Formula; Space group; Case; Method; Net spin moment of the cell [μB]; Largest spin moment on one atom [μB]
m-Li2ZrO3; -; Pb_Li defect (site 2 of 2), 1/12 substitution; PBEsol; 1; 0.347
orthorhombic SnSiO4; #20; V_Si^{0} defect, periodic cell with 24 atoms; WC; 4; 1.117